Calculated properties

Q: What does HSE06 give for WHfS4 (space group P-6m2)?
A: The theoretical E_gap is 0.00 eV.